Computed values

HfGaSe [P4/nmm]
functional: DFT-PBEsol
in-plane ρ<sub>0</sub> × λ (⊥ c): 11.58 10⁻¹⁶ Ω m²
ρ<sub>0λ</sub> along c: 39.84 10⁻¹⁶ Ω m²
Poisson's ratio ν<sub>H</sub> in the Hill approximation: 0.306

Ge1 Lu2 Ni2 Si1 [P-6m2]
functional: DFT-PBEsol
in-plane ρ<sub>0</sub> × λ (⊥ c): 15.99 10⁻¹⁶ Ω m²
ρ<sub>0λ</sub> along c: 6.575 10⁻¹⁶ Ω m²
Poisson's ratio ν<sub>H</sub> in the Hill approximation: 0.272
aggregate compressional wave velocity V<sub>P</sub>: 4.611 km s⁻¹
v<sub>t</sub> (polycrystal): 2.581 km s⁻¹
θ<sub>D</sub> from the mean sound velocity: 337.4 K

Ca-Rh-Al compound Ca<sub>2</sub>RhAl<sub>3</sub> [R-3m]
functional: DFT-PBEsol
in-plane ρ<sub>0</sub> × λ (⊥ c): 14.77 10⁻¹⁶ Ω m²
ρ<sub>0λ</sub> along c: 14.72 10⁻¹⁶ Ω m²
Poisson's ratio ν<sub>H</sub> in the Hill approximation: 0.234
aggregate compressional wave velocity V<sub>P</sub>: 6.257 km s⁻¹
v<sub>t</sub> (polycrystal): 3.688 km s⁻¹
θ<sub>D</sub> from the mean sound velocity: 454.1 K

tungsten zirconium carbide (WZrC<sub>2</sub>) [R-3m]
functional: DFT-r2SCAN
in-plane ρ<sub>0</sub> × λ (⊥ c): 11.59 10⁻¹⁶ Ω m²
ρ<sub>0λ</sub> along c: 15.05 10⁻¹⁶ Ω m²